[a mean-field microkinetic model on optB88-vdW//rev-vdW-DF2 (worse than guessing on published processes)] thermal ALD of NiAl on Al/Ni-terminated NiAl(110) from Ni(Me-amd)2, then Al(N(CH3)2)3, then H2, doses: 10 Pa for 2 s then 100 Pa for 10 s then 100 Pa for 10 s, with 5 s purges, Me-amd: N,N'-dimethylacetamidinate (remark: this model missed its lab check; growth from the precursor alone may be false; the precursor already loosens a ligand as it lands; the model has no sink for the precursor's carbon, so any that stays limits growth; unlimited, CVD-like growth from an endless supply of gas, with solid C favoured; the amount may depend on the film's assumed reach): net Al growth per cycle (400 °C) = 44000 atoms/nm², net Ni growth per cycle (400 °C) = 62000 atoms/nm²
[a mean-field microkinetic model on optB88-vdW//rev-vdW-DF2 (worse than guessing on published processes)] thermal ALD of Al3Sc on Al/Sc-terminated Al3Sc(111) from ScCp2Cl, then Al(CH3CH(CH2)CH3)3, doses: 10 Pa for 2 s then 100 Pa for 10 s, with 5 s purges (remark: this model missed its lab check; the model has no sink for the precursor's carbon, so any that stays limits growth; no growth of Al3Sc, with solid C favoured; that may be false, as this functional puts deposition too far uphill; the co-reactant alone keeps depositing its own metal; a gap in growth may be false, as a full layer can jam in the model): net Al growth per cycle (400 °C) = 0.00 atoms/nm², net Sc growth per cycle (400 °C) = 0.00 atoms/nm²